Simulation summary

the gas-phase dissociative electron attachment e⁻ + NiCl2(NCMe) → NiCl2⁻ + MeCN (NCMe: acetonitrile) was studied in PBE0-D3(BJ)//ωB97X-D3(BJ) (remark: not checked against measurements), where its thermochemical threshold at 0 K equals -1.90 eV.
Within PBE0-D3(BJ)//ωB97X-D3(BJ), the dipolar dissociation (DD) channel e⁻ + B(O)H → O⁻ + [BH]⁺ + e⁻ (gas phase) (remark: not checked against measurements) is found to have a thermochemical threshold at 0 K of 17.77 eV.
the gas-phase dissociative ionization e⁻ + TiCpCl3 → TiCpCl2 + Cl⁺ + 2 e⁻ was studied in r²SCAN-D4//ωB97X-D3(BJ) (remark: not checked against measurements), where its thermochemical threshold at 0 K equals 16.89 eV.
Within r²SCAN-D4//ωB97X-D3(BJ), the gas-phase ion-pair formation e⁻ + ScCl2I → ScCl2⁺ + I⁻ + e⁻ (remark: not checked against measurements) is found to have a thermochemical threshold at 0 K of 7.74 eV.